Computed values

mBEEF run on NbW4PtAl2 [Pm] finished: average DOS within approximately ±0.2 eV of the Fermi level = 0.546 states/eV per atom
SevenNet-0+D3(BJ) (machine-learned potential) run on zirconium titanium vanadium sulfide (Zr2TiVS8) [#164] (remark: without LO-TO splitting) finished: highest Γ-point phonon frequency = 350 cm-1
r2SCAN+D3(BJ) run on ordered GaTe0.5Se0.25S0.25 [#6], uniaxial strain ε = +1% along [010] finished: cell volume per atom = 26.9 Å³/atom
r2SCAN+D3(BJ) run on SnTeS4 [#10] finished: effective mass of electrons = 0.42 m_0
HSE06 hybrid DFT run on In5AlAs2P4 [P1], +1% biaxial strain in the (010) plane finished: calculated Eg^dir = 1.385 eV, hole conductivity effective mass (directional harmonic mean) = 0.223 m_0, E_strain = 1.845 meV atom⁻¹, avg. in-plane stress (+ = tension) = 1.149 GPa
DFT (PBEsol) run on Mn4Ru8SbAs3 [Pm-3m], -1.5% uniaxial strain along [001] finished: average DOS within approximately ±0.4 eV of the Fermi level = 0.613 states/eV per atom, spin polarization around the Fermi energy = 73.80 %, largest single-site spin moment (m_max) = 3.398 μB, E_strain = 2.237 meV atom⁻¹, uniaxial stress σ (positive in tension) = -3.510 GPa
HSE06 hybrid DFT run on copper gallium manganese selenide (CuGa4MnSe8) [#160], (0001)-plane biaxial strain: +1.5% finished: calculated E_gap = 0.00 eV
PET-OMat-S (machine-learned potential) run on Ti-V-Rh compound Ti3VRh4 [#139] finished: frequency of the lowest Γ-point optical mode (negative values denote imaginary frequencies) = -83.81 cm-1
rev-vdW-DF2 run on cadmium selenide (CdSe) [#194], initially NiAs-type finished: elastic stiffness c33 = 109.9 GPa, elastic stiffness c44 = 6.26 GPa, polycrystalline Poisson's ratio ν (Hill average) = 0.412, speed of sound (longitudinal, polycrystalline) = 3.455 km/s, shear sound speed (polycrystalline) = 1.334 km/s, θD from elastic constants = 157.4 K [experiment: CdSe (P63mc): Poisson's ratio 0.37, longitudinal speed of sound 3.86 km/s (single crystal, 300 K, piezoelectrically active mode), transverse speed of sound 1.54 km/s (300 K), Debye temperature 181 K]
DFT (PBEsol) run on niobium disulfide (NbS2) [#136] finished: average DOS within approximately ±0.2 eV of the Fermi level = 0.500 states/eV per atom
PET-MAD-S 1.6 (machine-learned potential) run on PbZn3SSe3 [#25], uniaxial strain ε = +1% along [010] finished: cell volume per atom = 25.2 Å³/atom
DFT (PBEsol) run on Ta-Cr compound Ta11Cr [#65], at 8 GPa finished: cell volume per atom = 16.6 Å³/atom